First-principles data

Compound; Space group; Case; Functional; Remark; Result; lab value
SrCaAsH; Pmmm; -; DFT (PBE); doubtful: it includes the strain energy of another functional's geometry; enthalpy of mixing ΔH_mix from the P4/mmm end members Sr₂AsH and Ca₂AsH 22.61 meV per atom; -
hafnium titanate; P2₁, #4; -; MACE-MPA-0 (machine-learned potential); -; volume 10.8 Å³ per atom; -
VNbC2; P-6m2; neutral Nb-on-V antisite, 36-atom cell; DFT (PBEsol); -; "electronic DOS in a window of about ±0.4 eV centered on the Fermi energy 0.788 states/eV per atom; spin polarisation near the Fermi level 0.16 %; highest spin magnetic moment among all atomic sites 0.050 μ_B"; -
ZrO2; P42/nmc; (101) surface, 8.8 Å film; r2SCAN meta-GGA; -; electron affinity (EA) 2.86 eV; ZrO2 (phase not stated): electron affinity = 2.4 eV
SiGe₅N₈; Pm, #6; neutral vacant N site (site 1 of 8), pure-element reservoirs, 28-atom supercell; PW91; doubtful: it includes the strain energy of another functional's geometry; E_form 2.11 eV; -
CuLaSi; P6₃/mmc, #194; Ga-on-Si substitution, substitution level 1/8; DFT (PBEsol); -; substitutional energy 0.69 eV; -
MoP; P-6m2; (11-20) surface, 9.6 Å film; DFT (PBEsol); -; vacuum work function 4.63 eV; -
SnGeSi₂O₈; C2, #5; -; DFT (PBE); -; volume 16.2 Å³ per atom; -
SnSi₃; P-3m1, #164; -; DFT (PBE); -; volume 23.9 Å³ per atom; -
Si2GeO6; C222; -; DFT (PBE); doubtful: the cell and its end members may not have kept one structure; enthalpy of mixing ΔH_mix from the P6222 end members SiO₂ and GeO₂ 4.638 meV per atom; -
SnZn₂SiN₄; Pc, #7; -; r2SCAN meta-GGA; -; mean separation ⟨d⟩ between silicon and its 4 closest neighbors 1.753 Å; -
BaCr2As2; I4/mmm; -; SevenNet-0 (machine-learned potential); not the ground state; volume 22.1 Å³ per atom; -
LiAsSe₂; C2/m, #12; -; PET-MAD-S 1.6 (machine-learned potential); -; lowest optical-branch frequency at the BZ center (negative for an imaginary mode) 54.61 cm⁻¹; -
CaV2O6; C2/m; neutral Ca interstitial, 27-atom cell; DFT (PBE); -; greatest distance moved by any host atom 0.433 Å; -
NbTiO₄; I-4m2, #119; (100) surface plane, 5.9 Å thick film; DFT (PBE); -; specific surface energy 0.65 J m-2; -
PdGa2Al2Ge; R3m; (11-20) surface, 6.4 Å film; DFT (PBE); -; vacuum work function 4.22 eV; -
Zn6S4SeTe; P3m1; -; DFT (PBEsol); -; "a 3.900 Å; lattice constant c 19.23 Å"; -
1T-hafnium diselenide; -; free-standing 2D crystal, N = 3 layers; DFT-LDA; -; calculated band-gap energy 0.31 eV; HfSe2 (P-3m1): band gap = 1.13 eV (n-type)
Ga₃InSb₂As₂; Amm2, #38; -; PET-OMat-S (machine-learned potential); -; formation energy per atom -0.18 eV per atom; -
SnNa₂Se₃; P-1, #2; -; HSE06@PBE; -; calculated band-gap energy 1.97 eV; -
TaCo3; R-3m; (0001) surface, 4.1 Å film; r2SCAN meta-GGA; doubtful: it includes the strain energy of another functional's geometry; specific surface energy 2.48 J m-2; -
SnSTe; F-43m, #216; -; DFT (PBE); -; volume 29.7 Å³ per atom; -
In₄S₅Se; C2, #5; Cd-on-In substitution (site 2 of 2), substitution level 1/16; HSE06 hybrid DFT; -; "calculated largest eigenvalue gap in the neighborhood of the Fermi level 0.834 eV; calculated HOMO-LUMO gap 0.362 eV; cell spin magnetic moment 1 μ_B; highest spin magnetic moment among all atomic sites 0.199 μ_B"; -
Ag3O4; P21/c; (010) surface, 13.8 Å film; PBE+D3(BJ); -; vacuum work function 6.10 eV; -